DFT results

GaSn2O3(BO3) (space group Pc) / r2SCAN+rVV10 / energy of formation -2.0 eV per atom
Cu$_{2}$TiO$_{3}$(SeO$_{3}$) (space group #15) / r2SCAN+rVV10 / energy of formation -1.6 eV per atom